We ran HSE on zinc tungsten oxide [P1, No. 1] and found that its energy relative to the P2/c order is 106.0 meV/atom.